Computed values

We ran r2SCAN molecular dynamics on the recoil ejection of CuI from the surface of initially bare Cu(111), then modified (added I: 4.6 per nm²) (kick along the outward normal to the group CuI as a whole with ligands that it shared with its neighbours, which has 9 Cu-Cu and 2 I-Cu bonds to the surface and whose Cu lies 2.22 Å below the highest atom, 0.66 nm² cell at 0 K, one trajectory after a recoil of 6.109 eV) and found that its potential energy change at 22.85 fs is 0.58 eV, its potential energy change at 46 fs is 1.27 eV, its potential energy change at 65.97 fs is 1.81 eV, its potential energy change at 91.13 fs is 2.46 eV, its potential energy change at 124.14 fs is 3.18 eV and its potential energy change at 150.96 fs is 3.49 eV.

When a Br atom (bonded to Hf, and to Co of the surface; one of 2 alike) of intact adsorbed HfBr4 on bare Co(0001) slab (adsorbed at an areal density of 1.19/nm²) is calculated with RPBE ΔSCF on r2SCAN+rVV10 geometries (remark: its lab check passed, but had no case like this), the Br 3d5/2 core-level binding energy relative to E_F (calibrated against one experimental peak) is 69.03 eV.

When an Au substitutional on Zr in m-O2Zr (spin state with total moment 1 μB for defect charge -2 and 0 μB for defect charge -3, metastable form of the defect at charge -2) is calculated with r2SCAN (remark: it has rearranged away from the named sites; this method missed its lab check), the E(-2/-3) - E_VBM is 2.18 eV and the E_CBM - E(-2/-3) is 1.97 eV.

When CHOH adsorbed on Rh(111) precovered with 1.9 (Cp) per nm² (1.57 nm² cell) is calculated with rev-vdW-DF2, the shortest interfacial C–Rh bond, adsorbate C to surface Rh is 2.03 Å, the C-H bond length of the adsorbed species is 1.11 Å, the C-O bond length of the adsorbed species is 1.37 Å and the O-H bond length of the adsorbed species is 0.99 Å.

We ran HSE06 ΔSCF on r2SCAN+rVV10 geometries on an O atom (in C5HF6O2; bonded to C, and to 2 Y of the surface) of reacted hexafluoroacetylacetone (enol) (split into C5HF6O2 (on Y) and H (on O)) on clean bixbyite Y2O3(111) surface (adsorbed at an areal density of 0.52/nm²) (remark: its lab check passed, but had no case like this; other products may be lower; less sure, as electrons probably drifted into a level that the hole pulls down) and found that its BE(O 1s) relative to E_vac of the surface prior to adsorption (single-line experimental calibration) is 537.43 eV and its O 1s binding energy shift relative to the substrate peak is 3.68 eV.

When the band of the bend of OH bonded to Si (the higher in wavenumber of 2 such; one mode per cell) at the reacting site after the step O-H* + SiMe3(OEt) → O-SiMe2(OEt)* + CH4 on amorphous SiO2 with 4.1 OH/nm² (supercell cross-section 1.5 nm²) is calculated with r2SCAN+rVV10 (remark: not checked against measurements; one small patch, and a learned potential made the glass; the product may have lower forms), the surface-normal component of the infrared intensity per cell is 53 km/mol.

We ran HSE06 on a-InGaZnO4:O_i (at a site where it rests at charge 0 as a peroxide ion, with O bonded to Ga at 2.00 Å, Zn at 2.28 Å, and O bonded to Ga at 1.93 Å, Zn at 2.14 Å, In at 2.43 Å) (remark: a learned potential made the glass; not checked against measurements, and a related check on crystals missed; the RPA puts such levels lower in energy; one site in one model) and found that its E_CBM - E(0/-2) is 1.01 eV.

We ran r2SCAN on an O atom (bonded to 2 In and 2 Zn; 2.39 Å from the defect) at interstitial H (charge -1; as H on metal; nearest metals In at 1.8 Å, Zn at 2.4 Å, Zn at 2.5 Å, In at 2.8 Å and Zn at 3.0 Å) in amorphous In-Ga-Zn-O (In:Ga:Zn = 2:1:3) (remark: such values missed their lab check; a learned potential made the glass; usually not the lowest form at this charge) and found that its nuclear quadrupole coupling constant C_Q of ¹⁷O is 2.04 MHz and its electric field gradient asymmetry parameter is 0.28.

When the band of the wag of NH2 bonded to two Hf (mixed with the Mo-O stretch of O bonded to Hf and Mo; one mode per cell) at the reacting site after the step N-H* + MoO2Cl2 → N-MoO2Cl* + HCl on aminated monoclinic HfO2(001), with 3.8 bridging NH2 and 3.8 bridging OH per nm² (1.1 nm² cell) is calculated with PBEsol (remark: not checked against measurements; the product may have lower forms), the surface-normal component of the infrared intensity per cell is 14 km/mol.

When the etch step *NiBr + *Br → NiBr2(g) (the Ni is an adatom, and takes Br from the terrace) on NiAl(110) with 4.3 Br per nm² on the terrace (0.92 nm^2 surface supercell) is calculated with rev-vdW-DF2//r2SCAN+rVV10 (remark: not checked against measurements; the open-shell product is less sure), the largest cumulative energy rise from any state to a later one on the reaction and desorption pathway is 3.11 eV.

We ran PBEsol with a finer k-mesh on r2SCAN+rVV10 geometries on a shorted capacitor of polar (Pca21) Hf0.5Zr0.5O2 (001) between Ta-ended TaN(111) electrodes (8 cation planes thick, ordered alloy, rock-salt TaN strained to fit the film, abrupt single-domain model, polarization counted from cubic fluorite, with 1 O added for each outermost cation at its top interface, at the bottom electrode) (remark: the same calculation in r2SCAN+rVV10 missed its lab check; an electrode reconstructed; includes any change in the interface's bonding) and found that its Φ_n(P away from electrode) − Φ_n(P toward electrode) is -0.72 eV.

We ran optB88-vdW on rev-vdW-DF2 geometries on an ordered monolayer of the amine C18H39N (R-NH2 → RNH2*, R = octadecyl) on pristine RuO2(110) (molecular coverage 5.1 nm⁻², 2 per periodic cell) (remark: not checked against measurements; r2SCAN+rVV10's magnetism here may be an artefact; without spin, though the layer may be magnetic) and found that its reaction energy per molecule relative to the uncoated surface and gas-phase molecules (negative = favorable) is -3.42 eV.